Calculated properties

crystal; symmetry; case; theory; remark; computed band gap [eV]
tetragonal La2MnPd3P4; No. 115; -; HSE; not the ground state; 0.00
trigonal BaSiV2O8; No. 164; -; HSE; -; 4.47
rhombohedral calcium hexafluorotitanate (CaTiF6); No. 148; -; LC-ωPBE; -; 12.91
V2MoO6; P-31m; +2.4% biaxial strain in the (0001) plane; r²SCAN; -; 0.00